Calculated properties

With r²SCAN+rVV10, we obtain for the reaction O-Ru(C5H5)* + O3 → O-Ru(C5H5O3)* (oxidant's insertion; following O-H* + RuCp2 → O-Ru(C5H5)* + CpH; the grafted Ru is bonded to one O and one OH of the surface) on α-cristobalite SiO2(101) with 4.9 single silanols per nm² (1.63 nm² cell) (remark: the surface has already gained unpaired spins) a zero-point vibrational contribution to ΔE_ads in the pre-reaction state of 0.06 eV.